Calculated properties

## Mo3As (Pm-3n), cell parameters taken from Nb3As
HISS results
lowest zone-center optical phonon frequency (negative if imaginary): 58.38 1/cm

## Nb3Cu2 (I4/mmm)
DFT-r2SCAN results
lowest zone-center optical phonon frequency (negative if imaginary): 102.8 1/cm

## Au3AgZn2 (P4/mmm), on the lattice of Au3AgCu2
DFT-PBEsol results
lowest zone-center optical phonon frequency (negative if imaginary): 51.25 1/cm

## Ga4NAs3 (Pmm2)
DFT-HSE06 results
lowest zone-center optical phonon frequency (negative if imaginary): 72.58 1/cm

## AgCuIn2Te4 (I-42m), +1% biaxial strain in the (001) plane
PET-OMat-S (machine-learned potential) results
lowest zone-center optical phonon frequency (negative if imaginary): 36.88 1/cm

## NbNi2Cu (P4/mmm)
HISS results
lowest zone-center optical phonon frequency (negative if imaginary): -82.83 1/cm

## CdZn3SeTe3 (Amm2)
DFT-r2SCAN results
lowest zone-center optical phonon frequency (negative if imaginary): 31.65 1/cm
κ_l,avg (300 K): 4.329 W m-1 K-1
average lattice thermal conductivity of the isotopically pure crystal at 300 K: 4.431 W m-1 K-1

## BaAl2O4 (P6322), +1.5% uniaxial strain along [1-100], other dimensions held
PET-MAD-S 1.6+D3(BJ) (machine-learned potential) results
lowest zone-center optical phonon frequency (negative if imaginary): 59.17 1/cm